PBEsol run on BaSrHf2O6 [#123], ε_biax = +1.6% in the (110) plane, all other strains zero finished: CBM effective mass = 0.46 m0
PBE run on Ta4NbC5 [I4/mmm] finished: volume per atom = 11.2 Å3/atom
PBE run on PtPd3CuAl3 [#99], ε_biax = -3.6% in the (100) plane, all other strains zero (remark: doubtful) finished: energy relative to the unstrained structure = 41.99 meV per atom
PBE+D3(BJ) run on Sn2S3Se [P3m1], +0.5% biaxial strain in the (0001) plane finished: strain perpendicular to the (0001) plane = -0.388 %
PBEsol+SOC run on TaNbRu2 [P4/mmm] finished: mean density of states in a window of roughly ±0.2 eV centred on EF = 0.871 states/eV per atom
PET-OMAD-S (machine-learned potential) run on WMoRu6 [P-6m2] finished: G_VRH = 140.3 GPa, isotropic Young's modulus in the Voigt–Reuss–Hill (VRH) scheme = 364.7 GPa, elastic tensor component C11 = 490.1 GPa, elastic tensor component C12 = 222.1 GPa, elastic tensor component C13 = 185.5 GPa, elastic tensor component C33 = 571.1 GPa
LDA run on Ta3Ni3GeSi2 [P-62m], at 12 GPa finished: volume per atom = 12.6 Å3/atom
PBEsol run on CuNbO3 [#167] (remark: doubtful: it includes the strain energy of another functional's geometry) finished: heat of formation = -1.94 eV/atom
PBE run on HgCdSTe [#115] finished: elastic tensor component C44 = 16.55 GPa, Poisson's ratio (Voigt–Reuss–Hill average) = 0.355, longitudinal sound speed in the polycrystalline material = 3.074 km/s, isotropic aggregate VS = 1.456 km/s, θD from elastic constants = 154.8 K
PBEsol run on cubic PbHfO3 [Pm-3m] finished: CBM effective mass = 0.26 m0
HSE06+D3(BJ) run on InAlN2 [#8], under uniaxial strain of +3% in the [100] direction, other dimensions fixed finished: calculated Eg = 2.38 eV [expt.: Al0.5In0.5N (alloy, wurtzite, P63mc): optical gap 2.56 eV (film, sputtered on sapphire, degenerate n-type 10^20-10^21 cm-3, Burstein-Moss shifted)]
PBEsol run on In5BN6 [#157] finished: B0 = 158 GPa